Simulation summary

When TiTaSi4 (Pm) is calculated with vdW-DF-C09 (remark: doubtful: it includes the strain energy of another functional's geometry), the total energy minus that of the P21/m configuration in which 67% of pairs are unlike is -0.199 meV per atom.